Simulation summary

rhombohedral LaAlO3 (space group R-3c), N on O's site, net spin 0 μB at charge +3 and 1 μB at charge +2, in a metastable form at charge +2 / HISS (remark: it has rearranged away from the named sites; one charge is never the lowest (negative U); this method missed its lab check) / (2+/3+) defect level above the top of the valence band 5.08 eV / (2+/3+) defect level below the bottom of the conduction band 1.08 eV
wurtzite AlN (space group P63mc), Hf on Al's site next to a vacancy of N, net spin 2 μB at charge 0 and 1 μB at charge -1 / HISS (remark: this method missed its lab check) / (-/0) defect level above the top of the valence band 4.86 eV / (-/0) defect level below the bottom of the conduction band 1.76 eV